Computed values

Au₂P₂S₆ in R3̄m; r2SCAN; volumetric mass density 1.64 g/cm³; decomposition energy (negative if stable) 47 meV per atom; E_coh per atom 3.30 eV atom⁻¹
Zn3HfS5 in Pm; r2SCAN+rVV10; volumetric mass density 4.81 g/cm³; decomposition energy (negative if stable) 26 meV per atom; E_coh per atom 4.24 eV atom⁻¹
MnVSe₃F in C2/m; r2SCAN+rVV10; volumetric mass density 5.28 g/cm³; decomposition energy (negative if stable) 42 meV per atom; E_coh per atom 4.22 eV atom⁻¹; density of states at the Fermi level 0.35 per eV per atom
YCo3 in R-3m; revTPSS; volumetric mass density 7.89 g/cm³; density of states at the Fermi level 1.25 per eV per atom